First-principles data

Cu₂AgTaS₂Te₂ (P2) / r2SCAN meta-GGA (remark: doubtful: it includes the strain energy of another functional's geometry) / energy of mixing from Cu3TaS2Te2 and Ag3TaS2Te2 in the Cmm2 structure: -11.26 meV/atom